DFT results

Compound	Space group	Functional	Density of states within about 0.4 eV of the Fermi level [states/eV per atom]
TiReTe<sub>4</sub>	Pmmn	vdW-DF-cx	0.502